Calculated properties

Q: What does rMS-RPBEl give for substitutional magnesium on the aluminum site (Mg_Al) in cubic TiAl3 (on 1 of 24 sublattice sites)?
A: The density of states within about 0.4 eV of the Fermi level is 0.524 states/eV per atom.

Q: What does HSE12 give for a neutral carbon monovacancy (V_C) in rhombohedral TiNb5C3 in R3 (periodic cell with 36 atoms)?
A: The density of states within about 0.4 eV of the Fermi level is 0.316 states/eV per atom.

Q: What does HSE06 give for tetragonal SrRu2GeAs in I4mm?
A: The density of states within about 0.4 eV of the Fermi level is 0.347 states/eV per atom.

Q: What does HSE06 give for tetragonal LaYAlGa in I-4m2?
A: The density of states within about 0.4 eV of the Fermi level is 0.318 states/eV per atom.

Q: What does HSEsol give for a neutral tin monovacancy (V_Sn) in trigonal Ca3PtGa3Sn2 in P31m (periodic cell with 27 atoms)?
A: The density of states within about 0.4 eV of the Fermi level is 0.281 states/eV per atom.

Task: estimate the HSE06 result for hexagonal PtZn2Al in P63/mmc.
Answer: density of states within about 0.4 eV of the Fermi level 0.193 states/eV per atom

Q: What does r2SCAN give for a neutral palladium antisite on the titanium site (Pd_Ti) in tetragonal Ti2PdSi2 in P4/mbm (periodic cell with 30 atoms) (remark: doubtful: the average over energy may be far from the value at the Fermi level itself, and can even change the other way)?
A: The density of states within about 0.4 eV of the Fermi level is 0.551 states/eV per atom.

Task: estimate the r2SCAN result for hexagonal Sc3Pt2Cu3 in P-62m.
Answer: density of states within about 0.4 eV of the Fermi level 0.646 states/eV per atom

Q: What does r²SCAN+D3(BJ) give for hexagonal NbMoS2Se2 in P-6m2?
A: The density of states within about 0.4 eV of the Fermi level is 0.467 states/eV per atom.

Task: estimate the r2SCAN result for a neutral platinum antisite on the cobalt site (Pt_Co) in cubic NbCo4Pt in F-43m (periodic cell with 24 atoms).
Answer: density of states within about 0.4 eV of the Fermi level 0.946 states/eV per atom, spin polarisation near the Fermi level -57.97 %, net spin moment of the cell 24.11 μB and largest spin moment on one atom 1.853 μB

Task: estimate the HSE06 result for Pd4Au3In2 in C2/m.
Answer: density of states within about 0.4 eV of the Fermi level 0.251 states/eV per atom

Task: estimate the SOGGA result for tetragonal Ti3RuPd4 in P4/mmm.
Answer: density of states within about 0.4 eV of the Fermi level 0.573 states/eV per atom

Task: estimate the PBEsol result for monoclinic Ga3Al2N2SbP2 in Cm.
Answer: density of states within about 0.4 eV of the Fermi level 0.104 states/eV per atom and energy of mixing from Ga3Al2N2P3 and Ga3Al2N2Sb3 in the Cm structure 15.24 meV/atom

Task: estimate the LDA result for trigonal Rh2Pt in P-3m1.
Answer: density of states within about 0.4 eV of the Fermi level 1.552 states/eV per atom

Task: estimate the PBEsol result for tetragonal PdAuAgIn in I-4m2.
Answer: density of states within about 0.4 eV of the Fermi level 0.358 states/eV per atom, shear modulus (Hill average) 30.55 GPa, Young's modulus (Hill average) 85.54 GPa, elastic constant C11 167.1 GPa, elastic constant C12 120.3 GPa and elastic constant C13 136.1 GPa

Task: estimate the PBEsol result for orthorhombic Hf6Ti6Al3In in Fmm2.
Answer: density of states within about 0.4 eV of the Fermi level 0.986 states/eV per atom and energy of mixing from Hf3Ti3Al2 and Hf3Ti3In2 in the Pmm2 structure 5.231 meV/atom

Q: What does LDA give for orthorhombic YCu3Ga2 in Cmmm?
A: The density of states within about 0.4 eV of the Fermi level is 0.371 states/eV per atom.

Q: What does optB86b-vdW give for tetragonal CaPtPdAl2 in P4/nmm?
A: The density of states within about 0.4 eV of the Fermi level is 0.495 states/eV per atom.

Q: What does optB86b-vdW give for substitutional tin on the germanium site (Sn_Ge) in tetragonal Ta2Ge in I4/mcm (25% Sn substitution)?
A: The density of states within about 0.4 eV of the Fermi level is 0.628 states/eV per atom.

Q: What does PBEsol give for monoclinic Mo3Ge4Si2 in C2/m?
A: The density of states within about 0.4 eV of the Fermi level is 0.203 states/eV per atom.

Q: What does PBEsol give for a neutral silicon monovacancy (V_Si) (site 3 of 3) in monoclinic TiRu6Si5 in C2/m (periodic cell with 36 atoms)?
A: The density of states within about 0.4 eV of the Fermi level is 0.245 states/eV per atom.

Task: estimate the r²SCAN-L result for a neutral O vacancy (site 1 of 2) in Rb2PdPtO4 in Pm (32-atom cell) (remark: doubtful: the average over energy may be far from the value at the Fermi level itself, and can even change the other way).
Answer: density of states within about 0.4 eV of the Fermi level 0.726 states/eV per atom

Q: What does v2-sregTM give for tetragonal Ba2Sr2Cu in P4/mmm?
A: The density of states within about 0.4 eV of the Fermi level is 1.173 states/eV per atom.

Q: What does AM05 give for substitutional silicon on the germanium site (Si_Ge) (next to 3 Pd) in hexagonal La2PdCuGe2 in P-6m2 (25% Si substitution)?
A: The density of states within about 0.4 eV of the Fermi level is 0.663 states/eV per atom.